{"compound": "Bi6Sr4O19", "space_group": "I23", "method": "HSE06+SOC", "undoped carriers of each sign (900 K) [per cm³]": 2.1e+16}
{"compound": "In2CuAgSe4", "space_group": "I-4", "method": "HSE06+SOC", "undoped carriers of each sign (600 K) [per cm³]": 7.8e+15, "undoped carriers of each sign (900 K) [per cm³]": 2e+17}
{"compound": "Nb3YS6", "space_group": "P6_3/mcm", "method": "HSE06+SOC", "undoped carriers of each sign (600 K) [per cm³]": 1.3e+16, "undoped carriers of each sign (900 K) [per cm³]": 4.2e+17}
{"compound": "CaAu2SnS4", "space_group": "I222", "method": "r²SCAN+SOC", "undoped carriers of each sign (900 K) [per cm³]": 1.4e+16}
{"compound": "InTi2C MAX phase", "method": "HSE06+SOC", "undoped carriers of each sign (300 K) [per cm³]": 1e+22, "undoped carriers of each sign (600 K) [per cm³]": 1e+22, "undoped carriers of each sign (900 K) [per cm³]": 1e+22}
{"compound": "BiYCaSe4", "space_group": "P2/m", "method": "HSE06+SOC", "undoped carriers of each sign (900 K) [per cm³]": 4e+15}
{"compound": "MgEr2Ge2", "space_group": "P4/mbm", "method": "r²SCAN+SOC", "remark": "The undoped crystal's own electrons and holes change the coefficient by 10 μV/K or more up to 10²¹ per cm³ at 300 K, up to 10²¹ at 600 K and up to 10²¹ at 900 K, and the second set's often at heavier doping and lower temperature too. Those values hang on the overlap, and on giving electrons and holes the same relaxation time. r2SCAN can close a real gap. In the DFT code and without spin-orbit coupling, HSE06 gives these bands no gap", "undoped carriers of each sign (300 K) [per cm³]": 1e+21, "undoped carriers of each sign (600 K) [per cm³]": 1.1e+21, "undoped carriers of each sign (900 K) [per cm³]": 1.2e+21}
{"compound": "FeSi4P4", "space_group": "P1", "method": "HSE06+SOC", "undoped carriers of each sign (900 K) [per cm³]": 2.2e+15}
{"compound": "AlInS2", "space_group": "C2/c", "method": "HSE06+SOC", "undoped carriers of each sign (600 K) [per cm³]": 6.6e+15, "undoped carriers of each sign (900 K) [per cm³]": 2.5e+17}
{"compound": "α-Bi2Mg3", "space_group": "P-3m1", "method": "HSE06+SOC", "undoped carriers of each sign (300 K) [per cm³]": 1.2e+20, "undoped carriers of each sign (600 K) [per cm³]": 1.4e+20, "undoped carriers of each sign (900 K) [per cm³]": 1.7e+20}
{"compound": "Sr3BaGe2", "space_group": "Pmc2_1", "method": "HSE06+SOC", "undoped carriers of each sign (300 K) [per cm³]": 1.8e+14, "undoped carriers of each sign (600 K) [per cm³]": 1.3e+17, "undoped carriers of each sign (900 K) [per cm³]": 1.9e+18}
{"compound": "CdAg2GeTe4", "space_group": "I-4", "method": "HSE06+SOC", "undoped carriers of each sign (600 K) [per cm³]": 2.9e+16, "undoped carriers of each sign (900 K) [per cm³]": 6.2e+17}
{"compound": "HgAg2SI2", "space_group": "Cmc2_1", "method": "r²SCAN+SOC", "undoped carriers of each sign (900 K) [per cm³]": 2.2e+15}
{"compound": "alpha-SnS", "method": "r²SCAN+SOC", "remark": "The undoped crystal's own electrons and holes change the coefficient by 10 μV/K or more up to 10¹⁸ per cm³ at 600 K and up to 10¹⁹ at 900 K, and the second set's often at heavier doping and lower temperature too. Those values hang on the gap, and on giving electrons and holes the same relaxation time. r2SCAN usually makes a gap too narrow. HSE06 gives these bands a gap of 0.66 eV", "undoped carriers of each sign (300 K) [per cm³]": 7.8e+14, "undoped carriers of each sign (600 K) [per cm³]": 2.2e+17, "undoped carriers of each sign (900 K) [per cm³]": 2e+18}
{"compound": "CuGePS", "space_group": "R3m", "method": "HSE06+SOC", "undoped carriers of each sign (300 K) [per cm³]": 9.5e+13, "undoped carriers of each sign (600 K) [per cm³]": 1.4e+17, "undoped carriers of each sign (900 K) [per cm³]": 2.2e+18}
{"compound": "cubic perovskite PbCsCl3", "method": "HSE06+SOC", "undoped carriers of each sign (900 K) [per cm³]": 1.8e+15}
{"compound": "UCdPb2O6", "space_group": "P2_1/c", "method": "r²SCAN+SOC", "undoped carriers of each sign (900 K) [per cm³]": 4.3e+16}
{"compound": "Cd4HgSe5", "space_group": "R3m", "method": "r²SCAN+SOC", "remark": "The undoped crystal's own electrons and holes change the coefficient by 10 μV/K or more up to 10¹⁸ per cm³ at 600 K and up to 10¹⁹ at 900 K, and the second set's often at heavier doping and lower temperature too. Those values, of which some even have their sign reversed, hang on the gap, and on giving electrons and holes the same relaxation time. r2SCAN usually makes a gap too narrow. HSE06 gives these bands a gap of 0.86 eV", "undoped carriers of each sign (300 K) [per cm³]": 7.4e+14, "undoped carriers of each sign (600 K) [per cm³]": 1.5e+17, "undoped carriers of each sign (900 K) [per cm³]": 1.2e+18}
{"compound": "Sb3SeS3", "space_group": "P-1", "method": "HSE06+SOC", "undoped carriers of each sign (300 K) [per cm³]": 2.2e+21, "undoped carriers of each sign (600 K) [per cm³]": 2.2e+21, "undoped carriers of each sign (900 K) [per cm³]": 2.2e+21}
{"compound": "Hf3Ba4S10", "space_group": "I4/mmm", "method": "r²SCAN+SOC", "remark": "The undoped crystal's own electrons and holes change the coefficient by 10 μV/K or more up to 10¹⁹ per cm³ at 900 K, and the second set's often at heavier doping and lower temperature too. Those values hang on the gap, and on giving electrons and holes the same relaxation time. r2SCAN usually makes a gap too narrow. HSE06 gives these bands a gap of 1.43 eV", "undoped carriers of each sign (600 K) [per cm³]": 1.1e+16, "undoped carriers of each sign (900 K) [per cm³]": 4.4e+17}
{"compound": "GaCdSbS", "space_group": "R3m", "method": "HSE06+SOC", "undoped carriers of each sign (600 K) [per cm³]": 1e+16, "undoped carriers of each sign (900 K) [per cm³]": 2e+17}
{"compound": "ZnCa2Sb2", "space_group": "Cmc2_1", "method": "r²SCAN+SOC", "remark": "The undoped crystal's own electrons and holes change the coefficient by 10 μV/K or more up to 10¹⁸ per cm³ at 600 K and up to 10¹⁹ at 900 K, and the second set's often at heavier doping and lower temperature too. Those values, of which some even have their sign reversed, hang on the gap, and on giving electrons and holes the same relaxation time. r2SCAN usually makes a gap too narrow. HSE06 gives these bands a gap of 0.49 eV", "undoped carriers of each sign (300 K) [per cm³]": 1.2e+16, "undoped carriers of each sign (600 K) [per cm³]": 8.4e+17, "undoped carriers of each sign (900 K) [per cm³]": 4.8e+18}
{"compound": "orthorhombic Sb2Se3", "space_group": "Pnma", "method": "HSE06+SOC", "undoped carriers of each sign (900 K) [per cm³]": 6e+16}
{"compound": "MgB4", "space_group": "Pnma", "method": "HSE06+SOC", "undoped carriers of each sign (600 K) [per cm³]": 7.9e+16, "undoped carriers of each sign (900 K) [per cm³]": 1.3e+18}